First-principles data

AM05 run on Li2NbBiO6 [R-3], (11-20) surface, 10.5 Å film finished: valence band maximum below the vacuum level = 7.07 eV
DFT-HSE06 run on HgGeSe2 [Pmn21], (100) surface, 3.9 Å film finished: valence band maximum below the vacuum level = 6.00 eV
optB88-vdW run on orthorhombic GeSi3 [Pmma, orthorhombic], (110) slab, 6.9 Å film, hydrogen-capped finished: valence band maximum below the vacuum level = 5.64 eV
DFT-r2SCAN run on PtTe2 (platinum telluride), 2D sheet finished: valence band maximum below the vacuum level = 4.92 eV
HSEsol run on hexagonal InS (indium sulfide) [P63/mmc, hexagonal], 2D sheet, 2 layers finished: valence band maximum below the vacuum level = 6.67 eV
DFT-HSE06 run on ScN, (001) film, about 11 Å thick, with In for the outermost Sc finished: valence band maximum below the vacuum level = 4.36 eV
DFT-PBEsol run on SrF2 (strontium fluoride), (110) surface slab, about 8 Å thick finished: valence band maximum below the vacuum level = 6.61 eV
SCAN run on Sr2TiSnO6 [I4/m], (100) surface, 11.2 Å film finished: valence band maximum below the vacuum level = 6.55 eV
HSE06@PBE run on tetragonal YOI [P4/nmm, tetragonal], 2D sheet, 2 layers finished: valence band maximum below the vacuum level = 6.85 eV
DFT-PBE run on 4H-ZnS [P63mc, hexagonal], (10-10) slab, 16.7 Å film finished: valence band maximum below the vacuum level = 5.83 eV; vs lab value: ZnS (phase not stated): ionisation energy 7.5 eV (photothreshold)
PBE+D3(BJ) run on rhombohedral BiSbTe3 [R3m, rhombohedral], 2D sheet, 2 layers (remark: doubtful) finished: valence band maximum below the vacuum level = 4.76 eV
DFT-r2SCAN run on baddeleyite TiO2, (100) slab, 14.1 Å film finished: valence band maximum below the vacuum level = 7.92 eV; vs lab value: TiO2 (anatase, I41/amd): ionisation energy 7.3 eV (valence band maximum relative to vacuum)
DFT-PBE run on Cd4ZnTe5 [Imm2], (100) surface, 9.2 Å film finished: valence band maximum below the vacuum level = 5.30 eV
DFT-PBE run on gamma-SnF2 [P41212, tetragonal], (001) slab, 6.1 Å film finished: valence band maximum below the vacuum level = 5.32 eV
DFT-PBEsol run on 4H-Ge [P63/mmc], (0001) surface, 20.0 Å film, hydrogen-capped finished: valence band maximum below the vacuum level = 4.23 eV
DFT-PBE run on rhombohedral GaAlO3 (gallium aluminum oxide) [R-3, rhombohedral], (10-11) slab, 8.1 Å film finished: valence band maximum below the vacuum level = 7.21 eV
RPBE run on rutile GeO2 [P42/mnm, tetragonal], (100) slab, 8.8 Å film finished: valence band maximum below the vacuum level = 8.33 eV
PBE+D3 run on alpha-MgCl2, 2D sheet, 1 layer finished: valence band maximum below the vacuum level = 8.27 eV
DFT-PBE run on Bi3SbSe2Te4, 2D sheet (remark: doubtful) finished: valence band maximum below the vacuum level = 5.65 eV
HSE06@PBE run on orthorhombic PAsO4 [Pnma, orthorhombic], 2D sheet, 3 layers finished: valence band maximum below the vacuum level = 10.04 eV
DFT (LDA) run on InSb2S4Cl [C2/m], sheet, 1 layer finished: valence band maximum below the vacuum level = 6.18 eV
DFT-PBEsol run on InAl2N2As [P3m1], (11-20) surface, 5.2 Å film finished: valence band maximum below the vacuum level = 4.83 eV
HSE06@PBE run on trigonal GaAl5N6 (gallium aluminum nitride) [P31m, trigonal], (10-10) slab, 4.7 Å film finished: valence band maximum below the vacuum level = 6.27 eV
r2SCAN+D4 run on trigonal CdHgSe2 (cadmium mercury selenide) [P3m1, trigonal], (11-20) slab, 8.8 Å film finished: valence band maximum below the vacuum level = 5.92 eV